DFT results

crystal & symmetry & method & result \\
\hline
PbTiO4 & P4/nbm & r2SCAN+rVV10 & D_calc 8.15 g cm⁻³; energy relative to competing phases 228 meV/atom; crystal binding energy relative to isolated atoms 5.21 eV per atom \\
CaBi2ZrS6 & P2/c, no. 13 & r²SCAN & ΔEf -1.2 eV per atom \\
Ba3LaCuAs4 & Pc & r²SCAN & D_calc 5.35 g cm⁻³; energy relative to competing phases 47 meV/atom; crystal binding energy relative to isolated atoms 4.06 eV per atom \\
HoMnFeSi2 & Cccm, no. 66 & r²SCAN & D_calc 7.19 g cm⁻³; energy relative to competing phases 2 meV/atom; N(EF) 0.28 per eV per atom \\